Simulation summary

We ran Eliashberg theory (on r²SCAN's linear response, with PBEsol's spin-orbit correction) on ZnPt3O4 (P2/m) (spin-orbit: if heavy) and found that its superconducting critical temperature T$_c$ (isotropic Migdal–Eliashberg, r2SCAN, with any spin–orbit coupling correction) is 0.0 K, its superconducting transition temperature from anisotropic Eliashberg theory in r2SCAN, including any correction for spin-orbit coupling is 0.0 K, its electron-phonon coupling constant is 0.10, its ω$_{log}$ is 12.4 meV, its γ (r2SCAN, with SOC correction if any) is 3.21 mJ/(mol K²) and its r2SCAN λ⟨ω²⟩ with spin-orbit correction where applied is 73 meV².

When fluorite-type CoSi$_2$ (Fm$\bar{3}$m, #225) (spin-orbit: if heavy) is calculated with isotropic Eliashberg theory in r²SCAN, the superconducting critical temperature T$_c$ (isotropic Migdal–Eliashberg, r2SCAN, with any spin–orbit coupling correction) is 0.4 K.